Crystal  Symmetry  Case  Method  Calculated energy band gap [eV]
Nb5V  No. 12  (100) slab, film thickness 19.4 Å  HSE06  0.00
Tl3SeF  P21/m  (010) surface, 6.3 Å film  HSE06  1.70